DFT results

Crystal & Symmetry & System & Theory & Remark & Result \\
\hline
Mo (110), bare & - & reaction Mo(CO)6 → Mo(CO)5* + CO* at a full inhibitor layer of butylphosphonic acid (bound by BuPO3H2 → PC4H10O3* + ½ H2; 5.9 per nm²), 1.54 nm² cell & r²SCAN+rVV10 & not checked against measurements; a surface atom is drawn up, over an unknown barrier; from a constrained structure, not a true saddle; the inhibitors move aside, over an unknown barrier & E_TS relative to the separated reactants 7.28 eV; activation barrier relative to the adsorbed state 7.66 eV; E_TS(inhibited) − E_TS(uninhibited), each at its best site 12.60 eV \\
amorphous HfSiO4 & - & one Kr atom, at one cell's bottleneck, in a ring of 1 Hf, 5 Si and 6 O atoms, centred 1.86 Å from the nearest atom of the undisturbed glass, closest contact Kr to O 2.58 Å & transition-state theory on r²SCAN+rVV10 & not checked against measurements; a learned potential made the glass; uncertain by an order of magnitude or more; a real film may be far more permeable & log_10 of the 25 °C dilute-gas permeability through that cell, expressed in mol s⁻¹ m⁻¹ Pa⁻¹ -65.0; log_10 of the 200 °C dilute-gas permeability through that cell, expressed in mol s⁻¹ m⁻¹ Pa⁻¹ -46.3; log_10 of the 400 °C dilute-gas permeability through that cell, expressed in mol s⁻¹ m⁻¹ Pa⁻¹ -36.9; log_10 of the 900 °C dilute-gas permeability through that cell, expressed in mol s⁻¹ m⁻¹ Pa⁻¹ -27.3 \\
zirconium adatom on graphene & - & - & r²SCAN+rVV10 & this method missed its lab check on metal adatoms & adatom binding energy relative to the free atom (negative = bound) -1.832 eV \\
transfer of one iodine atom from adsorbed Al(acac)I2 to the Al/Co-terminated CoAl(110) surface to form adsorbed Al(acac)I & - & acac: acetylacetonate & RPBE//rev-vdW-DF2 & this method puts whole depositions too far uphill; an adsorbate has partly split; a pose with a barely broken bond is lower & energy of reaction with all species adsorbed separately 0.09 eV \\
complex of Ta(SiCl3)Cl4 with SiCl4 resulting from gas-phase silyl group transfer between TaCl5 and Si2Cl6 & - & singlet & ωB97M-V//ωB97X-D3(BJ) & not checked against measurements & 298 K enthalpy referenced to the isolated reactants 3.3 kJ/mol \\
amorphous Ga-Zn-O with Ga:Zn = 1:2 & - & Ga atom (bonded to 4 O at 1.80 to 1.88 Å), defect-free, quenched sample 2 & HSE06 on r²SCAN geometries & such values missed their lab check; a learned potential made the glass & C_Q(⁷¹Ga) -15.9 MHz \\
a rearranged form of bare β-Ga2O3(010), after adsorbing 14.6 H per nm² & - & 1.37 nm² cell & RPBE//r²SCAN+rVV10 & a rebuilt layer, which a real surface needn't reach & vacuum level shift relative to the unmodified surface, referenced to the electrostatic potential deep in the slab -1.78 eV \\
Mg3 Ru2 & P4_132 & r2SCAN structure & r²SCAN+SOC + Boltzmann transport with a constant relaxation time & the same calculation in r2SCAN missed its lab check on Hall coefficients for a constant mean free path; the mean Hall coefficient's sign depends on the scattering that is assumed & low-field Hall coefficient R_0 at T = 295 K -0.773 ×10⁻¹⁰ m³/C \\
an O vacancy near the interface of monoclinic ZrO2(001) on amorphous SiO2 & - & 1.5 Å into the monoclinic ZrO2 from interface 1, at a site bonded to 3 Zr & DFT (r2SCAN) & one site in one model; shallow levels aren't counted; includes a wider rearrangement of the stack & favoured charge state with the Fermi level at the valence band edge of monoclinic ZrO2 2 e; q_stable (E_F at CBM of m-ZrO2) 0.00 e \\
Se–Ru pair (neutral atoms, isolated) & - & lowest electronic state found, spin-unrestricted & scalar-relativistic r²SCAN & - & ⟨S**2⟩ at r = 0.7 Å 2.01; ⟨S**2⟩ at r = 0.8 Å 2.01; ⟨S**2⟩ at r = 0.9 Å 2.01; ⟨S**2⟩ at r = 1 Å 2.09; ⟨S**2⟩ at r = 1.1 Å 2.01; ⟨S**2⟩ at r = 1.2 Å 2.01 \\
W5Si3 & I4/mcm & W vacancy & RPBE + transition-state theory with r²SCAN vibrations & the same calculation in r2SCAN missed its lab check on diffusion in compounds & base-10 logarithm of the c-axis defect diffusivity in cm²/s at 300 °C -24.4 \\
amorphous Ga-Zn-O with Ga:Zn = 1:1 & - & Zn atom (with a share of the trapped electrons; neighbours O at 1.99, 2.02 and 2.29 Å; nearest metal Ga at 2.51 Å; 1.57 Å from the defect) at an O vacancy (charge 0; the missing O was bonded to 2 Ga and 1 Zn; nearest metals Zn at 1.6 Å, Ga at 1.6 Å, Ga at 2.7 Å, Zn at 3.7 Å and Ga at 3.7 Å) & DFT (r2SCAN) & such values missed their lab check; a learned potential made the glass & C_Q (e²qQ/h) of ⁶⁷Zn 19.9 MHz; EFG asymmetry parameter η 0.59 \\